DFT-r2SCAN gives the (010) surface of NiPt5 in Cmmm a specific surface energy of 1.91 J m⁻².
r2SCAN+rVV10 predicts that the SnNiTm (101) surface in Pnma (without spin polarization) has a specific surface energy of 1.45 J m⁻².
DFT-r2SCAN gives the Hf3ThN5 (001) surface in Cmcm a specific surface energy of 1.89 J m⁻².
DFT-r2SCAN gives the SnBe7Mg8Te16 (114) surface in I-4 a specific surface energy of 0.29 J m⁻².
r2SCAN+rVV10 predicts that a (11-20)-oriented surface of cesium hexafluorouranate(V) in R-3 has a specific surface energy of 0.20 J m⁻².
DFT-r2SCAN gives the AlZnSr (001) surface in C2/m a specific surface energy of 0.50 J m⁻².
DFT-r2SCAN predicts that the (012) surface of HfZrNiP in P21/m (no spin) has a specific surface energy of 1.75 J m⁻².
DFT-r2SCAN gives the zinc-blende mercury telluride (110) surface a specific surface energy of 0.15 J m⁻².
DFT-r2SCAN predicts that the (211) surface of YPt2Si in Pnma has a specific surface energy of 1.42 J m⁻².
r2SCAN+rVV10 gives the (10-11) surface of ScHfN2 in P63/mmc a specific surface energy of 2.41 J m⁻².
DFT-PBEsol predicts that the Ti3SiN2 (10-12) surface in P63/mmc has a specific surface energy of 2.15 J m⁻².
r2SCAN+rVV10 gives the yttrium tritelluride (010) surface in Cmcm a specific surface energy of 0.18 J m⁻².
r2SCAN+rVV10 gives the (001) surface of Ag2ZnSiTe4 in I-42m a specific surface energy of 0.41 J m⁻².
DFT-r2SCAN predicts that the Rh4MgSc2Ge3 (113) surface in P-4m2 (remark: perhaps lowered by a distortion) has a specific surface energy of 1.23 J m⁻².
DFT-r2SCAN gives the ZnCu2SiTeSe3 (100) surface in P1 a specific surface energy of 0.38 J m⁻².
DFT-r2SCAN predicts that the magnesium scandium sulfide (310) surface in Fd-3m has a specific surface energy of 0.78 J m⁻².
DFT-r2SCAN gives the Zn3Dy5 (103) surface in P4/mmm a specific surface energy of 1.14 J m⁻².
DFT-r2SCAN gives the PtNiLa2O6 (10-2) surface in P21/c a specific surface energy of 1.47 J m⁻².
r2SCAN+rVV10 gives the IrIn31Te16Se32 (111) surface in Cm (remark: perhaps lowered by a distortion) a specific surface energy of 0.46 J m⁻².
DFT-r2SCAN predicts that the ScTbS3 (121) surface in Pnma has a specific surface energy of 0.74 J m⁻².
r2SCAN+rVV10 gives the GaRb3Sb2 (011) surface in Ibam a specific surface energy of 0.29 J m⁻².
DFT-r2SCAN predicts that the Zn2AgTlS4 (103) surface in I-42m has a specific surface energy of 0.48 J m⁻².
r2SCAN+rVV10 predicts that the (101) surface of ZnAs in Pbca has a specific surface energy of 0.76 J m⁻².
r2SCAN+rVV10 predicts that the tetracyanoethylene (100) surface in P21/c has a specific surface energy of 0.15 J m⁻².
r2SCAN+rVV10 gives the (102) surface of Ag2MgGeTe4 in I-42m a specific surface energy of 0.41 J m⁻².
DFT-r2SCAN predicts that the Ta8Ti (100) surface in I4/mmm has a specific surface energy of 2.43 J m⁻².
DFT-r2SCAN gives the Ir2ThO6 (10-11) surface in P-31m a specific surface energy of 1.26 J m⁻².
DFT-r2SCAN predicts that the Lu7Y8CoO32 (011) surface in Cm has a specific surface energy of 1.06 J m⁻².
DFT-r2SCAN gives the rhodium diarsenide (100) surface in P21/c a specific surface energy of 1.06 J m⁻².
DFT-r2SCAN gives the YTeF (041) surface in Cmcm a specific surface energy of 0.44 J m⁻².
DFT-r2SCAN predicts that the (001) surface of Mn5Ga3 in Cmmm has a specific surface energy of 1.41 J m⁻².
DFT-r2SCAN predicts that the (100) surface of Sc12Ni5Al in Immm (no spin) has a specific surface energy of 1.32 J m⁻².